melt-quenched amorphous In2O3–ZnO–Ga2O3 (46.5 mol% In2O3, 42.5 mol% ZnO, 11 mol% Ga2O3)
functional: r2SCAN+rVV10
remark: a learned potential made the glass
density: 6.419 g cm⁻³
Young's modulus: 103 GPa
average cation CN: 5.10
average bond length: 2.092 Å
ΔE_f: -1.75 eV atom⁻¹

melt-quenched amorphous Si0.81Al0.19O0.8N0.74
functional: r2SCAN+rVV10
remark: a learned potential made the glass
density: 2.875 g cm⁻³
Young's modulus: 171 GPa
average cation CN: 4.04
average bond length: 1.720 Å
ΔE_f: -2.00 eV atom⁻¹

amorphous Al59Ti41 oxide
functional: r2SCAN+rVV10
remark: a learned potential made the glass
density: 3.511 g cm⁻³
Young's modulus: 138 GPa
average cation CN: 5.01
average bond length: 1.876 Å
ΔE_f: -3.24 eV atom⁻¹

a-Co55Zr15Hf5B25 (at.%)
functional: DFT-r2SCAN
remark: a learned potential made the glass
density: 8.308 g cm⁻³
average atomic coordination: 11.5
average bond length: 2.511 Å
ΔE_f: -0.193 eV atom⁻¹

amorphous Y64Zr26Nb10 oxide
functional: r2SCAN+rVV10
remark: a learned potential made the glass
density: 5.278 g cm⁻³
Young's modulus: 118 GPa
average cation CN: 6.42
average bond length: 2.232 Å
ΔE_f: -3.70 eV atom⁻¹

melt-quenched amorphous Al0.64Si0.36O1.31N0.25
functional: r2SCAN+rVV10
remark: a learned potential made the glass
density: 2.940 g cm⁻³
Young's modulus: 149 GPa
average cation CN: 4.28
average bond length: 1.767 Å
ΔE_f: -2.76 eV atom⁻¹

melt-quenched amorphous Ge17As18Se65 (at.%)
functional: a learned potential
density: 4.032 g cm⁻³
total atom concentration: 31.47 atoms/nm³
average coordination number Z: 2.527

melt-quenched amorphous (Y2O3)0.493(ZrO2)0.269(SiO2)0.134(HfO2)0.104
functional: r2SCAN+rVV10
remark: a learned potential made the glass
density: 5.300 g cm⁻³
Young's modulus: 116 GPa
average cation CN: 6.19
average bond length: 2.217 Å
ΔE_f: -3.73 eV atom⁻¹

melt-quenched amorphous Si0.73Ca0.27O1.32N0.27
functional: r2SCAN+rVV10
remark: a learned potential made the glass
density: 2.646 g cm⁻³
Young's modulus: 79.6 GPa
average cation CN: 4.54
average bond length: 1.928 Å
ΔE_f: -2.73 eV atom⁻¹

amorphous Sb25Si17Ge14Se34.8Te9.2
functional: a learned potential
density: 4.501 g cm⁻³
total atom concentration: 32.03 atoms/nm³
average coordination number Z: 2.98

a-Co73Sc5B22 (at.%)
functional: DFT-r2SCAN
remark: a learned potential made the glass
density: 7.801 g cm⁻³
average atomic coordination: 12.0
average bond length: 2.424 Å
ΔE_f: -0.0223 eV atom⁻¹

melt-quenched amorphous (HfO2)0.456(ZrO2)0.433(Al2O3)0.111
functional: r2SCAN+rVV10
remark: a learned potential made the glass
density: 6.859 g cm⁻³
Young's modulus: 132 GPa
average cation CN: 6.11
average bond length: 2.071 Å
ΔE_f: -3.59 eV atom⁻¹

a-Co77B5P18 (at.%)
functional: DFT-r2SCAN
remark: a learned potential made the glass
density: 8.066 g cm⁻³
average atomic coordination: 11.9
average bond length: 2.454 Å
ΔE_f: -0.0898 eV atom⁻¹

melt-quenched amorphous (ZnO)0.411(Ga2O3)0.143(HfO2)0.286(SnO2)0.16
functional: r2SCAN+rVV10
remark: a learned potential made the glass
density: 6.828 g cm⁻³
Young's modulus: 118 GPa
average cation CN: 5.08
average bond length: 2.019 Å
ΔE_f: -2.33 eV atom⁻¹

amorphous Ge18Ga6Se76
functional: a learned potential
density: 4.048 g cm⁻³
total atom concentration: 31.55 atoms/nm³
average coordination number Z: 2.507

melt-quenched amorphous (ZrO2)0.656(SiO2)0.302(Y2O3)0.042
functional: r2SCAN+rVV10
remark: a learned potential made the glass
density: 4.546 g cm⁻³
Young's modulus: 117 GPa
average cation CN: 5.71
average bond length: 2.047 Å
ΔE_f: -3.46 eV atom⁻¹

melt-quenched amorphous Si0.54Zr0.25Al0.21O0.74N0.77
functional: r2SCAN+rVV10
remark: a learned potential made the glass
density: 3.618 g cm⁻³
Young's modulus: 152 GPa
average cation CN: 4.54
average bond length: 1.887 Å
ΔE_f: -2.14 eV atom⁻¹

melt-quenched amorphous Ge10Sb11Se79 (at.%)
functional: r2SCAN+rVV10
remark: a learned potential made the glass
density: 4.469 g cm⁻³
Young's modulus: 13.9 GPa
average atomic coordination: 2.34
average bond length: 2.449 Å
ΔE_f: -0.0694 eV atom⁻¹

melt-quenched amorphous (Ta2O5)0.471(BaO)0.529
functional: r2SCAN+rVV10
remark: a learned potential made the glass
density: 6.884 g cm⁻³
Young's modulus: 64.3 GPa
average cation CN: 6.39
average bond length: 2.337 Å
ΔE_f: -3.19 eV atom⁻¹

amorphous Ge42Sb23Se35
functional: r2SCAN+rVV10
remark: a learned potential made the glass
density: 5.157 g cm⁻³
Young's modulus: 36.0 GPa
average atomic coordination: 3.14
average bond length: 2.566 Å
ΔE_f: -0.0301 eV atom⁻¹

melt-quenched amorphous Si0.65Al0.35O1.24N0.39
functional: r2SCAN+rVV10
remark: a learned potential made the glass
density: 2.756 g cm⁻³
Young's modulus: 135 GPa
average cation CN: 4.11
average bond length: 1.721 Å
ΔE_f: -2.51 eV atom⁻¹

amorphous Hf76Al12Zr12 oxide
functional: r2SCAN+rVV10
remark: a learned potential made the glass
density: 8.538 g cm⁻³
Young's modulus: 152 GPa
average cation CN: 6.30
average bond length: 2.084 Å
ΔE_f: -3.67 eV atom⁻¹

melt-quenched amorphous (ZrO2)0.705(Al2O3)0.156(SiO2)0.139
functional: r2SCAN+rVV10
remark: a learned potential made the glass
density: 4.526 g cm⁻³
Young's modulus: 126 GPa
average cation CN: 5.67
average bond length: 2.016 Å
ΔE_f: -3.46 eV atom⁻¹

melt-quenched amorphous (La2O3)0.366(TiO2)0.473(Nb2O5)0.16
functional: r2SCAN+rVV10
remark: a learned potential made the glass
density: 5.411 g cm⁻³
Young's modulus: 89.6 GPa
average cation CN: 6.47
average bond length: 2.257 Å
ΔE_f: -3.48 eV atom⁻¹